## m-ZrO2 (-111) slab in vacuum (P21/c, 2 cation layers), nothing adsorbed on either face
r²SCAN+rVV10 results
remark: not checked against measurements; the k-mesh can miss a band edge
electron affinity measured from the bulk EC to the mean of the two surface vacuum levels: 2.82 eV

## free-standing HfO2 slab (parent phase: tetragonal P42/nmc, orientation: (112), cation layers: 8), indices for (a, b, c) = (3.6, 3.6, 5.2) Å, 1 HF(ads) per 36 Å² on each side
one-shot HSE06 on r²SCAN+rVV10 orbitals and geometries results
remark: not checked against measurements; it may have no barrier to the lower form; sensitive to the arrangement of H; only metastable; the k-mesh can miss a band edge
electron affinity measured from the bulk EC to the mean of the two surface vacuum levels: 3.10 eV